[DFT (PBEsol)] ordered In0.75Al0.25P (Cm, monoclinic): mean bond length between the P site and its 4 nearest neighbours = 2.501 Å